DFT results

Formula, Case, Theory, Result
polar o-HfO₂ with 6.25% of the cations replaced by Sr and 3.12% of the O sites left vacant as compensation, "(111) film, equibiaxial strain 0%, one SQS realization, cell contents Hf₃₀Sr₂O₆₂", r2SCAN+rVV10, unit-cell volume per cation site 33.63 Å³; ⟨δ_polar⟩ of the anions from fluorite sites 0.279 Å; half the trace of the in-plane stress tensor (tensile positive) 0.0 GPa
rock salt Al0.75Sc0.25N with Zn on 2.08% of the cation sites and Si on 2.08% of the cation sites, "stress-free, one quasi-random Al34Sc12SiZnN48 cell", r2SCAN+rVV10, unit-cell volume per cation site 18.15 Å³
wurtzite AlN with In on 50% of the cation sites, "stress-free, one quasi-random Al24In24N48 cell, uniform polarization reversal through the layered hexagonal structure", r2SCAN+rVV10, transition-state volume per cation 24.47 Å³; (c/a)_TS 1.317; calculated E_gap (at the transition state) 1.4 eV
"GaN in the flat-layer P6_3/mmc-type hexagonal structure (planarity imposed), with Li on 4.17% and Zr on 8.33% of cation sites", "fully relaxed Ga₄₂Zr₄Li₂N₄₈ supercell, one special quasi-random structure", r2SCAN+rVV10, unit-cell volume per cation site 22.70 Å³; axial ratio 1.399